transition-state theory on optB88-vdW//r²SCAN+rVV10 predicts that (cyclopentadienyl)tris(dimethylamido)hafnium adsorbed on a full inhibitor layer of acetic acid (bound by AcOH + NH2* → C2H3O2* + NH3; 4.3 per nm²), less one molecule per cell, on amorphous Si$_{3}$N$_{4}$ with 4.3×10¹⁴ cm⁻² NH$_{2}$ and 4.3×10¹⁴ cm⁻² NH (simulation cell cross-section 1.16 nm²) (remark: not checked against measurements; one patch of a glass that a learned potential made; the slab has a lower form; with estimated vibrations) has a Arrhenius activation energy of molecular desorption (250 °C) of 1.04 eV, a log10 of the rate constant of molecular desorption in s⁻¹ (150 °C) of 6.7, a log10 of the rate constant of molecular desorption in s⁻¹ (250 °C) of 9.1 and a log10 of the rate constant of molecular desorption in s⁻¹ (350 °C) of 10.7.
transition-state theory on HSE06-D3(BJ)//r²SCAN+rVV10 predicts that tricarbonyl(trimethylenemethane)ruthenium adsorbed on a full inhibitor layer of butylphosphonic acid (bound by BuPO3H2 + OH* → PC4H10O3* + H2O; 5.6 per nm²), less one molecule per cell, on model native oxide of Cu: Cu$_{2}$O(100), bridging OH coverage 5.6 per nm² (simulation cell cross-section 1.43 nm²) (remark: not checked against measurements; the reference layer relaxed to a lower form; with estimated vibrations) has a Arrhenius activation energy of molecular desorption (250 °C) of 0.49 eV, a log10 of the rate constant of molecular desorption in s⁻¹ (150 °C) of 11.7 and a log10 of the rate constant of molecular desorption in s⁻¹ (250 °C) of 12.8.
transition-state theory on rev-vdW-DF2//r²SCAN+rVV10 predicts that HCOOH adsorbed on bare Ru(0001) surface (simulation cell cross-section 1.01 nm²) (remark: this method missed its lab check on desorption) has a Arrhenius activation energy of molecular desorption (250 °C) of 0.76 eV, a log10 of the rate constant of molecular desorption in s⁻¹ (150 °C) of 7.6, a log10 of the rate constant of molecular desorption in s⁻¹ (250 °C) of 9.3, a log10 of the rate constant of molecular desorption in s⁻¹ (350 °C) of 10.5 and a log10 of the rate constant of molecular desorption in s⁻¹ (450 °C) of 11.3.
transition-state theory on rev-vdW-DF2//r²SCAN+rVV10 gives dicarbonyl(methylcyclopentadienyl)(nitrosyl)molybdenum adsorbed on bare TiN(100) (1.16 nm² cell) (remark: not checked against measurements) a Arrhenius activation energy of molecular desorption (250 °C) of 2.23 eV, a log10 of the rate constant of molecular desorption in s⁻¹ (150 °C) of -6.1, a log10 of the rate constant of molecular desorption in s⁻¹ (250 °C) of -0.9, a log10 of the rate constant of molecular desorption in s⁻¹ (350 °C) of 2.5 and a log10 of the rate constant of molecular desorption in s⁻¹ (450 °C) of 5.0.
transition-state theory on ωB97M-V//r²SCAN+rVV10 predicts that B2H6 adsorbed on methylated amorphous SiO2 (a model of SiOCH), with 2.8 Si-CH3 and 1.4 OH per nm² (1.45 nm² cell) (remark: not checked against measurements; one patch of a glass that a learned potential made; the slab may have a lower form) has a Arrhenius activation energy of molecular desorption (250 °C) of 0.33 eV, a log10 of the rate constant of molecular desorption in s⁻¹ (150 °C) of 10.8, a log10 of the rate constant of molecular desorption in s⁻¹ (250 °C) of 11.6, a log10 of the rate constant of molecular desorption in s⁻¹ (350 °C) of 12.1 and a log10 of the rate constant of molecular desorption in s⁻¹ (450 °C) of 12.4.
transition-state theory on r²SCAN+rVV10 predicts that (ethylcyclopentadienyl)(pyrrolyl)ruthenium adsorbed on bare Mo(110) surface (simulation cell cross-section 1.12 nm²) (remark: the adsorbed molecule has a nearly broken bond) has a Arrhenius activation energy of molecular desorption (250 °C) of 4.55 eV, a log10 of the prefactor of molecular desorption in s⁻¹ (250 °C) of 18.1, a log10 of the rate constant of molecular desorption in s⁻¹ (150 °C) of -36.1, a log10 of the rate constant of molecular desorption in s⁻¹ (250 °C) of -25.7, a log10 of the rate constant of molecular desorption in s⁻¹ (350 °C) of -18.7 and a log10 of the rate constant of molecular desorption in s⁻¹ (450 °C) of -13.6.
transition-state theory on r²SCAN+rVV10 gives SiCl4 adsorbed on a-Al$_{2}$O$_{3}$ with an OH site density of 7.2 sites/nm² (simulation cell cross-section 1.11 nm²) (remark: not checked against measurements; includes a surface proton's move; one patch of a glass that a learned potential made; the slab has a lower form) a Arrhenius activation energy of molecular desorption (250 °C) of 0.76 eV, a log10 of the prefactor of molecular desorption in s⁻¹ (250 °C) of 16.9, a log10 of the rate constant of molecular desorption in s⁻¹ (150 °C) of 7.8, a log10 of the rate constant of molecular desorption in s⁻¹ (250 °C) of 9.6, a log10 of the rate constant of molecular desorption in s⁻¹ (350 °C) of 10.7 and a log10 of the rate constant of molecular desorption in s⁻¹ (450 °C) of 11.6.
transition-state theory on rev-vdW-DF2//r²SCAN+rVV10 predicts that MoO2Cl2 adsorbed on a full inhibitor layer of acetic acid (bound by AcOH + OH* → C2H3O2* + H2O; 5.7 per nm²), less one molecule per cell, on wurtzite-structure (B4) CoO(0001) with 5.7 bridging OH per nm², standing in for the native oxide of cobalt (simulation cell cross-section 1.40 nm²) (remark: not checked against measurements; this method nearly closes the oxide's gap; with estimated vibrations) has a Arrhenius activation energy of molecular desorption (400 °C) of 1.62 eV, a log10 of the rate constant of molecular desorption in s⁻¹ (250 °C) of 1.7, a log10 of the rate constant of molecular desorption in s⁻¹ (400 °C) of 5.2 and a log10 of the rate constant of molecular desorption in s⁻¹ (550 °C) of 7.4.
transition-state theory on rev-vdW-DF2//r²SCAN+rVV10 gives RuO4 adsorbed on a full inhibitor layer of (dimethylamino)dimethyl(octyl)silane (bound by SiMe2(nOct)(NMe2) → SiC12H28N* + ½ H2; 1.3 per nm²) on bare Cu(111) (1.48 nm² cell) (remark: not checked against measurements; with estimated vibrations) a Arrhenius activation energy of molecular desorption (250 °C) of 2.88 eV, a log10 of the rate constant of molecular desorption in s⁻¹ (150 °C) of -17.3, a log10 of the rate constant of molecular desorption in s⁻¹ (250 °C) of -10.7 and a log10 of the rate constant of molecular desorption in s⁻¹ (350 °C) of -6.3.
transition-state theory on HSE06-D3(BJ)//r²SCAN+rVV10 predicts that MoO2Cl2 adsorbed on a full inhibitor layer of ethanol (bound by EtOH + OH* → C2H5O* + H2O; 4.7 per nm²) on a-Ta$_{2}$O$_{5}$ with an OH site density of 4.7 sites/nm² (simulation cell cross-section 1.27 nm²) (remark: not checked against measurements; one patch of a glass that a learned potential made; the slab has a lower form; with estimated vibrations) has a Arrhenius activation energy of molecular desorption (400 °C) of 0.91 eV, a log10 of the rate constant of molecular desorption in s⁻¹ (250 °C) of 10.1 and a log10 of the rate constant of molecular desorption in s⁻¹ (400 °C) of 12.0.
transition-state theory on ωB97M-V//r²SCAN+rVV10 gives dichlorobis(cyclopentadienyl)hafnium adsorbed on amorphous WO$_{3}$ with an OH density of 4.1 nm⁻², as a model of native W oxide (simulation cell cross-section 1.46 nm²) (remark: not checked against measurements; one patch of a glass that a learned potential made) a Arrhenius activation energy of molecular desorption (250 °C) of 0.95 eV, a log10 of the rate constant of molecular desorption in s⁻¹ (150 °C) of 6.5, a log10 of the rate constant of molecular desorption in s⁻¹ (250 °C) of 8.7, a log10 of the rate constant of molecular desorption in s⁻¹ (350 °C) of 10.2 and a log10 of the rate constant of molecular desorption in s⁻¹ (450 °C) of 11.2.
transition-state theory on rev-vdW-DF2//r²SCAN+rVV10 predicts that tricarbonyl(trimethylenemethane)ruthenium adsorbed on a full inhibitor layer of aniline (bound by aniline → C6H6N* + ½ H2; 2.0 per nm²) on bare W(110) surface (simulation cell cross-section 1.48 nm²) (remark: not checked against measurements; the adsorbed molecule has taken so much charge that it has all but reacted; with estimated vibrations) has a Arrhenius activation energy of molecular desorption (250 °C) of 4.72 eV, a log10 of the rate constant of molecular desorption in s⁻¹ (150 °C) of -35.9, a log10 of the rate constant of molecular desorption in s⁻¹ (250 °C) of -25.1 and a log10 of the rate constant of molecular desorption in s⁻¹ (350 °C) of -17.8.
transition-state theory on optB88-vdW//r²SCAN+rVV10 gives HfCl4 adsorbed on a full inhibitor layer of (dimethylamino)trimethylsilane (bound by SiMe3(NMe2) + H* → SiC3H9* + C2H7N; 3.4 per nm²), less one molecule per cell, on a-TiO$_{2}$ with an OH site density of 4.1 sites/nm² (simulation cell cross-section 1.46 nm²) (remark: not checked against measurements; one patch of a glass that a learned potential made; with estimated vibrations) a Arrhenius activation energy of molecular desorption (250 °C) of 1.61 eV, a log10 of the rate constant of molecular desorption in s⁻¹ (150 °C) of -0.7, a log10 of the rate constant of molecular desorption in s⁻¹ (250 °C) of 2.9 and a log10 of the rate constant of molecular desorption in s⁻¹ (350 °C) of 5.4.
transition-state theory on r²SCAN+rVV10 gives bis(acetylacetonato)dioxomolybdenum adsorbed on amorphous MoO3 with 4.1 OH per nm² (a model of molybdenum's native oxide) (1.46 nm² cell) (remark: not checked against measurements; one patch of a glass that a learned potential made) a Arrhenius activation energy of molecular desorption (250 °C) of 1.67 eV, a log10 of the prefactor of molecular desorption in s⁻¹ (250 °C) of 19.2, a log10 of the rate constant of molecular desorption in s⁻¹ (150 °C) of -0.7, a log10 of the rate constant of molecular desorption in s⁻¹ (250 °C) of 3.1, a log10 of the rate constant of molecular desorption in s⁻¹ (350 °C) of 5.7 and a log10 of the rate constant of molecular desorption in s⁻¹ (450 °C) of 7.5.